Simulation summary

[hybrid DFT (HSE06)] AuCrS₂ in R-3m, no. 166, -2% isotropic strain within the (10-10) plane: net spin moment = 0.00 Bohr magnetons per atom
[DFT (LDA)] HfSeTe in P3m1, no. 156, P = 6 GPa: V/N = 22.6 Å³/atom
[MACE-MPA-0 (machine-learned potential)] Rb₂CsTcO₄ in I-4, no. 82: C44 = 6.09 GPa, Poisson's ratio (Voigt–Reuss–Hill average) = 0.369, polycrystalline longitudinal sound velocity = 2.703 km/s, S-wave velocity of the polycrystalline material = 1.230 km/s, Debye temperature from elastic constants = 144.2 K
[r2SCAN+D3(BJ)] GeBiTe₃ in R-3, no. 148: direction-averaged hole mass m_h (harmonic mean) = 0.520 m0